First-principles data

Q: What does r2SCAN meta-GGA give for MoAlO4 in Cmmm?
A: The total magnetic moment per atom is 0.00 μB/atom.

Task: estimate the r2SCAN meta-GGA result for CrTi7O40S8 in P1 (remark: the magnetic order is undecided).
Answer: total magnetic moment per atom 0.04 μB/atom